Calculated properties

* Y2MgSe3 (space group I4/mmm): DFT-r2SCAN width of hyperbolic range 0.32 eV, mean interband ε2 from 800 to 2500 nm 11
* Na5OI2Br (space group Immm): DFT-HSE06 theoretical band gap 3.55 eV